ωB97M-V//r2SCAN+rVV10 run on LaF3(0001), reaction La* + F* + Hhfac(g) → La(hfac)* + HF(g) at a top La atom (originally bonded to 9 F), 1.33 nm² cell (remark: not checked against measurements) finished: reaction energy ΔE for taking up the ligand = -0.43 eV
r2SCAN with HSE06 band edges run on rhombohedral barium titanate [No. 160], fluorine at the oxygen position (F_{O}) (remark: this method missed its lab check on levels) finished: ZPL for capture of a valence-band hole (initial charge state 0) = 3.53 eV, lattice relaxation energy for hole capture by the 0 charge state = 0.65 eV, mean energy of the phonons coupled to hole capture by a centre of charge 0 = 69 meV, lower-bound Huang-Rhys factor for capture of a hole by the defect with charge 0 = 9.5, classical hole capture barrier from the configuration coordinate diagram (initial charge 0) = 3.17 eV, 300 K emission peak width (FWHM) for capture of a VBM hole by the 0 charge state = 0.54 eV
r2SCAN+rVV10 run on porous carbon-doped oxide (SiCOH) with a methyl-to-silicon ratio of 2:3 (Si27C18O45H54 supercell), reaction Si-O + NH3 → Si-NH2 + H-O of one molecule with one Si-O bond, at one 1.62 Å bond picked as typical, with the attacked Si bonded to 3 O and 1 C, and the leaving O to 2 Si at an angle of 152° to the bond (remark: the glass is a bond-switching model) finished: zero-point vibrational energy correction for the pre-reactive complex with respect to the separated molecule and glass = 0.04 eV, ZPE correction to the TS energy (relative to the gas-phase molecule and the empty glass) = 0.03 eV, ZPE(products) − ZPE(free reactant molecule) − ZPE(empty glass) = 0.08 eV
rev-vdW-DF2//r2SCAN+rVV10 run on NbCl5/m-ZrO2(-111) (clean surface), coverage 0.75 per nm², intact (remark: not checked against measurements) finished: adsorption energy (negative if bound) = -2.87 eV
LAK on r2SCAN geometries run on InP (F-43m) with Ge on 6.25% of the P sites (1.2×10²¹ cm⁻³), periodic array of neutral dopants, at the undoped r2SCAN+rVV10 lattice, no spin-orbit coupling (remark: the same calculation in HSE06 missed its lab check) finished: shift of the absorption edge to higher energy = 0.223 eV
HSE06 on r2SCAN+rVV10 geometries run on bilayer van der Waals heterostructure of HfSe2 on GaSe in the antiparallel AbbA BaC configuration, sites lettered from the bottom, anions in capitals, strained to a common lattice (remark: not checked against measurements) finished: VBM at Γ relative to the vacuum level above = -6.100 eV, VBM weight on layer 1 from the bottom = 0.00 %, VBM weight on layer 2 from the bottom = 100 %, M-point conduction-band minimum (CBM) measured from the upper-surface vacuum level = -4.817 eV, layer 1 character of the conduction-band minimum (bottom layer = 1) = 0.00 %, layer 2 character of the conduction-band minimum (bottom layer = 1) = 100 %
transition-state theory on RPBE with PBEsol's prefactor run on single Cu adatom on Ta(110) with 0.25 ML Co substituted into the top layer (remark: not checked against measurements; the slab's magnetism may be an artefact; the added element's arrangement is assumed) finished: k_hop per path along the easiest direction (T = 25 °C) = 22000 s⁻¹, k_hop per path along the easiest direction (T = 100 °C) = 920000 s⁻¹, k_hop per path along the easiest direction (T = 250 °C) = 6.3e+07 s⁻¹, k_hop per path along the easiest direction (T = 400 °C) = 6.6e+08 s⁻¹
rev-vdW-DF2 run on SiFI_ads → SiI_ads + F_ads on silicon-terminated TiSi2(111) with the C54 structure (remark: this method missed its lab check) finished: activation barrier relative to the adsorbed reactant = 0.80 eV